Calculated properties

compound, symmetry, system, theory, remark, result
bare amorphous Al2O3, -, "surface O atom (bonded to H and 2 Al; donating an H bond to O; 1.3 Å below the adsorbate-free surface's top heavy atom) beside reacted acetylacetone (enol) (split into C5H7O2 (on Al) and H (on O)), coverage 0.90 per nm²", r2SCAN+rVV10, "one small patch, and a learned potential made the glass; other products may be lower", d(O–H) 1.04 Å; minimum O–Al bond length 1.78 Å; d_max(O–Al) 1.79 Å; hydrogen-bond distance from the donated H to the O acceptor 1.52 Å
amorphous Ga2O3, -, "O atom (bonded to 3 Ga; 3.01 Å from the defect) at an O vacancy (charge 0; the missing O was bonded to 3 Ga; nearest metals Ga at 1.4 Å, Ga at 1.5 Å, Ga at 2.8 Å, Ga at 3.2 Å and Ga at 3.3 Å)", LAK on r2SCAN geometries, such values missed their lab check; a learned potential made the glass, C_Q(¹⁷O) 4.24 MHz
zinc blende ZnSe, "F-43m, #216", "selenium divacancy (V(Se)–V(Se)), most stable configuration of each charge state", DD-r2SCAN, the pair may not be bound; not checked against measurements, "transition level (+4/+2) above Ev 0.65 eV; d(ET − EV)/dp, +4/+2 level -151 meV/GPa; pressure coefficient of EC − ε(+4/+2) 221 meV/GPa"
baddeleyite-type hafnium(IV) oxide, -, "Ca-Si pair (Ca(Hf)–Si(Hf)), charge -1, spin 1/2, about C1 symmetry, nucleus: O with 1 Si at 1.83 Å and 2 Hf at 2.12 Å, 2.48 Å from the atom with the most spin", PBEsol on HSE06 geometries, this charge is never the stable one, ¹⁷O isotropic hyperfine coupling constant -2.87 MHz; A_dip(¹⁷O) (A∥ = A_iso + 2A_dip) -5.02 MHz; nuclear quadrupole coupling constant of ¹⁷O -2.51 MHz; spin density integrated over the atom's Voronoi cell 0.030 electrons
"H-transfer step from adsorbed CH3CH2CH2C to the Rh(100) surface, CH3CH2CH2C* → CH3CH2CHC* + H*", -, -, r2SCAN+rVV10//rev-vdW-DF2, the same calculation in rev-vdW-DF2 missed its lab check, Ea from the adsorbed reactant 0.58 eV
bare Re(0001) facet, -, "reaction Ti(NMe2)4 → Ti(NMe2)3* + NMe2* (dissociative adsorption), 1.05 nm² slab cell", r2SCAN+rVV10, -, TS bond length of the Ti–N bond that is cleaved 2.52 Å; lower bound on ν_imag at the transition state 184 cm⁻¹
"thermal ALD of NiAl on Al-terminated NiAl(100) from Ni(tmeda)Cl2, then Al(N(CH3)2)3, then H2", -, "doses: 10 Pa for 2 s then 100 Pa for 10 s then 100 Pa for 10 s, with 5 s purges, tmeda: tetramethylethylenediamine", a mean-field microkinetic model on rev-vdW-DF2 (worse than guessing on published processes), "this model missed its lab check; growth from the precursor alone may be false; the precursor already loosens a ligand as it lands; the model has no sink for the precursor's carbon, so any that stays limits growth; saturation is unsure, as dense layers rebuild the surface; by-products leave only because the model's crowding weakens their binding; self-limited growth, with solid C favoured; the amount may depend on the film's assumed reach; not yet steady", "net GPC (Al, 200 °C) 9.2 atoms/nm²; net GPC (Ni, 200 °C) 8.6 atoms/nm²"
HfZrO4, Pc, "Si on Hf's site next to interstitial H, polar orthorhombic phase, Hf and Zr in alternate (001) planes, charge 0, spin 1/2, about C1 symmetry, nucleus: H with 1 O at 1.00 Å, part of the defect, 1.89 Å from the atom with the most spin", PBEsol on HSE06 geometries, this charge is never the stable one, ¹H Fermi contact coupling 17.9 MHz; axial component b of the ¹H hyperfine tensor (with A∥ = a + 2b) 31.8 MHz; spin density integrated over the atom's Voronoi cell 0.209 electrons
clean (100) face of germanium with p(2×2)-ordered buckled dimers, -, "band of the antisymmetric N-C stretch of CH3 bonded to N (mixed with the rock of CH3 bonded to N; the higher in wavenumber of 2 such; 4 modes per cell) at the reacting site after the step Hf(NMe2)4 → Hf(NMe2)3* + NMe2*, lateral cell size 1.3 nm²", r2SCAN+rVV10, the product may have lower forms, intensity-weighted band center in the harmonic approximation 1168 cm⁻¹; harmonic frequency with H replaced by D 1168 cm⁻¹
A-lanthanum sesquioxide, -, "Hf-H pair (Hf(La)–H(i)), charge 0, at a 4-fold site of O, Cs symmetry, local vibrational mode: the 2nd highest of 5", RPBE at r2SCAN's lattice, -, vibrational wavenumber in the harmonic approximation using a cell with 70 sites and a single k point 923 cm⁻¹
the transition state of the gas-phase ligand exchange MoH2(EtCp)2 + Al(CH3)3 → MoH(EtCp)2(CH3) + AlH(CH3)2, -, singlet path, ωB97X-D3(BJ), -, d(Mo–H) of the breaking bond 2.59 Å; Mayer bond order for the Mo-H bond being cleaved 0.22; d(Al–C) of the breaking bond 2.06 Å; Mayer bond order for the Al-C bond being cleaved 0.80; Mo···C separation in the nascent bond 2.95 Å; Mayer bond order between the bond-forming Mo and C atoms 0.24
amorphous Ga-Zn oxide (Ga:Zn = 1:1), -, "O atom (bonded to 1 Ga and 2 Zn; 1.83 Å from the defect) at interstitial H (charge +1; as a hydroxyl; nearest metals Ga at 2.4 Å, Zn at 2.5 Å, Ga at 2.6 Å, Zn at 3.1 Å and Zn at 3.1 Å)", HSE06 on r2SCAN geometries, "such values missed their lab check; a learned potential made the glass; includes a lasting rearrangement of the glass; the sign means little, as η is near 1", C_Q(¹⁷O) -3.95 MHz
elementary step Rh(CO)2* → Rh(CO)* + CO* over the Al/Rh termination of RhAl(110) after deposition of 11.9 Al atoms per nm², -, simulation cell of 1.01 nm² in the surface plane, RPBE//rev-vdW-DF2, this method puts whole depositions too far uphill; the surface itself rearranges, "energy change of the surface reaction, each species adsorbed on its own 0.14 eV"
the reaction WOF4* → WOF3* + F* on Si-terminated tetragonal WSi2(112) precovered with 6.4 Cl per nm², -, 1.24 nm² cell, optB88-vdW//rev-vdW-DF2, the same calculation in rev-vdW-DF2 missed its lab check on clean surfaces' barriers; the layer has a lower arrangement that the search missed; the surface itself rearranges; may include a further rebuilding of the surface, ETS − E(gas-phase reactant) 0.06 eV
amorphous In-Ga-Zn oxide (In:Ga:Zn = 2:1:3), -, "O atom (bonded to 1 In and 2 Ga; to 2 In and 2 Ga without the defect; 3.69 Å from the defect) at an O vacancy with one H 3.7 Å away (charge +1; as H on metal; the missing O was bonded to 3 In and 2 Zn; the metals nearest to the vacant site are Zn at 2.2 Å, In at 2.2 Å, In at 2.3 Å, In at 2.5 Å and Zn at 2.5 Å)", HSE06 on r2SCAN geometries, "such values missed their lab check; a learned potential made the glass; the sign means little, as η is near 1", C_Q(¹⁷O) -3.95 MHz
a-SiO2 with OH coverage of 4.1 nm⁻², -, "surface O atom (bonded to Si, and to Si of the adsorbate; 0.4 Å below the adsorbate-free surface's top heavy atom) beside the adsorbed product of the step O-H* + SiHMe(OEt)2 → O-SiHMe(OEt)* + EtOH, areal coverage of 0.69 per square nanometer", PBEsol ΔSCF on r2SCAN+rVV10 geometries, "its lab check passed, but had no case like this; one small patch, and a learned potential made the glass; the surface is metastable, as it has a lower form; the product may have lower forms", BE(O 1s) relative to E_vac of the surface prior to adsorption (single-line experimental calibration) 537.92 eV; XPS chemical shift of O 1s from the substrate component -0.24 eV